r2SCAN predicts that rhombohedral Li3MgS8 (R-3) has a magnetization M of 0.00 μB/atom.
PBEsol gives WPtP (Pnma) a magnetization M of 0.00 μB/atom.
r2SCAN gives cubic Li3NbO4 (I-43m) a magnetization M of 0.00 μB/atom.
r2SCAN gives Ba3ScRuO6 (R-3c) (remark: the magnetic order is undecided) a magnetization M of 0.09 μB/atom.
r2SCAN predicts that Pd5Au2O8 (C2/m) has a magnetization M of 0.00 μB/atom.
r2SCAN predicts that orthorhombic Mg3Sb2 (Fdd2) has a magnetization M of 0.00 μB/atom.
r2SCAN predicts that rhombohedral Ba7HfZr6O21 (R-3) has a magnetization M of 0.00 μB/atom.
r2SCAN gives triclinic Mg2Fe3Si3N8 (P1) a magnetization M of 0.25 μB/atom.
r2SCAN+rVV10 predicts that orthorhombic NiNb4Te4 (Pbam) (remark: the magnetic order is undecided) has a magnetization M of 0.00 μB/atom.
r2SCAN predicts that tetragonal Nb3V5O20 (P4) has a magnetization M of 0.00 μB/atom.
r2SCAN+rVV10 gives orthorhombic ordered Mg0.5Zn0.5As (Pca21) a magnetization M of 0.00 μB/atom.
r2SCAN predicts that TiNb3V7Mo (Cm) has a magnetization M of 0.00 μB/atom.
r2SCAN predicts that W4IrC3 (P-6m2) has a magnetization M of 0.00 μB/atom.
r2SCAN+U predicts that tetragonal MgNi2O4 (I41/amd) has a magnetization M of 0.29 μB/atom.
HSE06 predicts that rhombohedral Hf2ZrN4 (R-3m) has a magnetization M of 0.00 μB/atom.
r2SCAN predicts that monoclinic Fe2BeAs2 (P21/m) has a magnetization M of 0.00 μB/atom.
r2SCAN predicts that orthorhombic Ag2PdO3 (Imma) has a magnetization M of 0.00 μB/atom.
r2SCAN+U+rVV10 gives trigonal Ni2SiO6 (P-31m) a magnetization M of 0.00 μB/atom.
r2SCAN predicts that Ga3OCl5 (P-1) has a magnetization M of 0.00 μB/atom.
HSE06 gives wolframite-type MgMoO4 (P2/c) a magnetization M of 0.00 μB/atom.
r2SCAN gives orthorhombic TiGe3O8 (Immm) a magnetization M of 0.00 μB/atom.
r2SCAN predicts that monoclinic Li3Ag5Si4P8 (P2) has a magnetization M of 0.00 μB/atom.
r2SCANh predicts that rhombohedral MgTc(BO3)2 (R-3) (remark: the magnetic order is undecided) has a magnetization M of 0.00 μB/atom.
r2SCAN gives SnSb4As3 (P-3m1) a magnetization M of 0.00 μB/atom.